AlGaCuAgS₄ in I4̄, no. 82, P substitutional on S by r2SCAN+rVV10 -> room-temperature spectral width of the acceptor emission 0.21 eV
β-Li₃AsO₄, N substitutional on O by the study of a defect (r2SCAN+rVV10, along one configuration coordinate) -> room-temperature spectral width of the acceptor emission 0.74 eV, total Huang-Rhys (HR) factor of the defect centre 15.4
AlZn₂CuS₄ in Pmn2₁, no. 31, Ni substitutional on Cu by the study of a defect (r2SCAN, along one configuration coordinate) -> room-temperature spectral width of the acceptor emission 0.27 eV, total Huang-Rhys (HR) factor of the defect centre 5.5
Ca₃P₂ in C2/m, no. 12, Na substitutional on Ca by the study of a defect (r2SCAN, along one configuration coordinate) -> room-temperature spectral width of the acceptor emission 0.37 eV, total Huang-Rhys (HR) factor of the defect centre 15.9
Ge₂SiSe₄Br₄ in P222₁, no. 17, As substitutional on Se by the study of a defect (r2SCAN+rVV10, along one configuration coordinate) -> room-temperature spectral width of the acceptor emission 0.38 eV, total Huang-Rhys (HR) factor of the defect centre 21.8
TiCu₄S₄ in I4̄2m, no. 121, P substitutional on S by the study of a defect (r2SCAN, along one configuration coordinate) -> room-temperature spectral width of the acceptor emission 0.13 eV
Sr3SbI3 in I4132, Te on I's site by the study of a defect (r2SCAN, along one configuration coordinate) -> room-temperature spectral width of the acceptor emission 0.35 eV, total Huang-Rhys (HR) factor of the defect centre 29.2
NaAgBeSiS4 in I-4, P on S's site by the study of a defect (r2SCAN, along one configuration coordinate) -> room-temperature spectral width of the acceptor emission 0.45 eV, total Huang-Rhys (HR) factor of the defect centre 15.1
ordered Ge₀.₀₆₂₅Si₀.₉₃₇₅C in P3m1, no. 156, B substitutional on C by the study of a defect (r2SCAN+rVV10, along one configuration coordinate) -> room-temperature spectral width of the acceptor emission 0.40 eV, total Huang-Rhys (HR) factor of the defect centre 3.4
AlMgAgS₃ in Cc, no. 9, P substitutional on S by r2SCAN+rVV10 -> room-temperature spectral width of the acceptor emission 0.33 eV, total Huang-Rhys (HR) factor of the defect centre 7.4
AlAgS₂ in Pna2₁, no. 33, Be substitutional on Al by r2SCAN+rVV10 -> room-temperature spectral width of the acceptor emission 0.17 eV
K3Ca12Bi4Se3Br9 in Pm-3n, Na on Ca's site by the study of a defect (r2SCAN, along one configuration coordinate) -> room-temperature spectral width of the acceptor emission 0.35 eV, total Huang-Rhys (HR) factor of the defect centre 16.3
Bi₂SrO₄ in C2/m, no. 12, Pb substitutional on Bi by r2SCAN+rVV10 -> room-temperature spectral width of the acceptor emission 0.50 eV, total Huang-Rhys (HR) factor of the defect centre 17.6
InCsSe₂ in C2/c, no. 15, As substitutional on Se by the study of a defect (r2SCAN+rVV10, along one configuration coordinate) -> room-temperature spectral width of the acceptor emission 0.37 eV, total Huang-Rhys (HR) factor of the defect centre 29.6
CuLi₃S₂ in I4̄2d, no. 122, Ni substitutional on Cu by the study of a defect (r2SCAN, along one configuration coordinate) -> room-temperature spectral width of the acceptor emission 0.33 eV, total Huang-Rhys (HR) factor of the defect centre 5.6
ordered Ga₀.₂₅Al₀.₇₅N in Pmn2₁, no. 31, C substitutional on N by the study of a defect (r2SCAN+rVV10, along one configuration coordinate) -> room-temperature spectral width of the acceptor emission 0.55 eV, total Huang-Rhys (HR) factor of the defect centre 8.7